DFT results

With DFT (PBE), we obtain for the (11-20) GaInPAs surface in No. 160 (6.2 Å film) a surface energy per unit area of 0.55 J/m². Calculations on the (11-20) surface of CaGeSi in R3m (9.8 Å film) with r2SCAN meta-GGA yield a surface energy per unit area of 1.02 J/m². Calculations on the (1 0 0) AlScPAs surface in No. 31 (6.1 Å film) with r2SCAN meta-GGA (remark: doubtful: it includes the strain energy of another functional's geometry) yield a surface energy per unit area of 0.75 J/m². With DFT-LDA, we obtain for the (1 0 1) facet of bismuth oxyselenide (Bi2O2Se) in No. 139 (11.2 Å film) a surface energy per unit area of 0.78 J/m². With DFT (PBE), we obtain for the (1 1 0) ZrGeTe4 surface in No. 36 (7.7 Å film) a surface energy per unit area of 0.49 J/m². Calculations on the (0 0 1) Zr2ScC3 surface in No. 139 (13.8 Å film) with DFT (PBEsol) (remark: doubtful: it includes the strain energy of another functional's geometry) yield a surface energy per unit area of 1.87 J/m². Calculations on the (11-20) facet of lithium indium oxide (LiInO2) in No. 166 (4.8 Å film) with r2SCAN meta-GGA (remark: doubtful: it includes the strain energy of another functional's geometry) yield a surface energy per unit area of 1.63 J/m². With DFT (PBEsol), we obtain for the (11-20) facet of bismuth arsenide (BiAs) in No. 160 (16.7 Å film) (remark: doubtful: this method may have relaxed the cell to another structure than the given one) a surface energy per unit area of 0.54 J/m². Calculations on the (111) surface of Pt3Al in Pm-3m (6.7 Å film) with DFT (PBE) (remark: doubtful: it includes the strain energy of another functional's geometry) yield a surface energy per unit area of 1.75 J/m². Calculations on the (1 1 1) facet of actinium dihydride (AcH2) in No. 225 (13.5 Å film) with LDA+SOC yield a surface energy per unit area of 0.74 J/m². Calculations on the (100) surface of PdNiGe2 in Pmn21 (5.3 Å film) with PET-OMat-S (machine-learned potential) yield a surface energy per unit area of 1.04 J/m². With rev-vdW-DF2, we obtain for the (1 1 0) facet of tantalum dioxide (TaO2) in No. 141 (7.1 Å film) a surface energy per unit area of 2.13 J/m². Calculations on the (11-20) surface of w-BN in P63mc (6.4 Å film) with DFT-LDA yield a surface energy per unit area of 2.87 J/m². With TPSS, we obtain for the (0 0 1) facet of aluminium tantalate (AlTaO4) in No. 12 (18.6 Å film) (remark: doubtful: it includes the strain energy of another functional's geometry) a surface energy per unit area of 0.84 J/m². Calculations on the (0 0 1) Co2Fe2Mn surface in No. 12 (8.9 Å film) with PET-OMat-S (machine-learned potential) yield a surface energy per unit area of 2.74 J/m². With BLYP, we obtain for the (1 1 0) AlInN2 surface in No. 122 (4.9 Å film) (remark: doubtful: it includes the strain energy of another functional's geometry) a surface energy per unit area of 1.60 J/m². With r2SCAN meta-GGA, we obtain for the (0 1 0) facet of magnesium germanium phosphide (MgGeP2) in No. 33 (8.2 Å film) a surface energy per unit area of 0.69 J/m². With r2SCAN+rVV10, we obtain for the (10-10) hcp technetium surface (11.8 Å film) (remark: doubtful: it includes the strain energy of another functional's geometry) a surface energy per unit area of 3.03 J/m². With LDA (VWN), we obtain for the (1 1 1) Al2Pd surface in No. 225 (13.7 Å film) (remark: doubtful: it includes the strain energy of another functional's geometry) a surface energy per unit area of 1.27 J/m². Calculations on the (100) surface of Nb2WRuN3 in Imm2 (10.5 Å film) with PET-MAD-S 1.6 (machine-learned potential) yield a surface energy per unit area of 1.76 J/m². Calculations on the (1 1 0) chalcopyrite copper gallium selenide surface (7.8 Å film) with DFT-LDA yield a surface energy per unit area of 0.55 J/m². With PET-OMat-S (machine-learned potential), we obtain for the (1 1 0) PtRuNb2 surface in No. 123 (4.0 Å film) a surface energy per unit area of 2.23 J/m². Calculations on the (11-20) trigonal barium disilicide surface in No. 164 (4.1 Å film) with DFT (PBE) yield a surface energy per unit area of 0.59 J/m². With DFT (PBEsol), we obtain for the (010) surface of SnHfS3 in Pnma (7.4 Å film) a surface energy per unit area of 0.59 J/m². Calculations on the (11-20) NiAs-type nickel bismuthide surface (6.2 Å film) with DFT (PBE) yield a surface energy per unit area of 0.98 J/m². In the lab, SiO2 (amorphous) shows a mean surface energy of 0.27 J/m² (surface enthalpy). With rigid-ion Morse (force field), we obtain for the (1 1 0) facet of stishovite (silicon dioxide) in No. 136 (11.9 Å film) a surface energy per unit area of 1.82 J/m². With DFT (PBEsol), we obtain for the (0001) facet of lithium bismuthide (Li3Bi) in No. 194 (16.9 Å film) a surface energy per unit area of 0.37 J/m². With r2SCAN+rVV10, we obtain for the (1 1 1) facet of cuprite (copper(I) oxide) (12.5 Å film) (remark: doubtful: it includes the strain energy of another functional's geometry) a surface energy per unit area of 1.19 J/m². With PET-MAD-S 1.6 (machine-learned potential), we obtain for the (0 1 0) PdPtTe4 surface in No. 12 (8.1 Å film) a surface energy per unit area of 0.72 J/m². With DFT (PBE), we obtain for the (0 1 0) Ga6NbTa surface in No. 12 (3.8 Å film) a surface energy per unit area of 1.46 J/m². With DFT (PBE), we obtain for the (1 1 0) AlRu2Nb surface in No. 225 (6.6 Å film) a surface energy per unit area of 2.52 J/m². Calculations on the (11-20) Pb3SSeTe surface in No. 156 (8.9 Å film) with r2SCAN meta-GGA (remark: doubtful: it includes the strain energy of another functional's geometry) yield a surface energy per unit area of 0.30 J/m².